DD-RSH-CAM predicts that the point defect v$_\text{O}$ in polar orthorhombic HfO$_{2}$ in Pca2$_{1}$ (Wyckoff site 4a, x = 0.13, y = 0.43, z = 0.36) has a (1+/2+) level relative to the valence band maximum of 4.36 eV, a (1+/2+) level's depth below the conduction band minimum of 2.83 eV, a (0/1+) level relative to the valence band maximum of 4.85 eV and a donor ionization energy (0/1+) of 2.33 eV.
DD-RSH-CAM predicts that the point defect v$_\text{Te}$ in Cu$_{2}$InAlTe$_{4}$ in I$\bar{4}$ has a (0/2+) level relative to the valence band maximum of 0.07 eV, a (0/2+) level's depth below the conduction band minimum of 1.83 eV, a (2-/0) level relative to the valence band maximum of 1.38 eV and a (2-/0) level's depth below the conduction band minimum of 0.52 eV.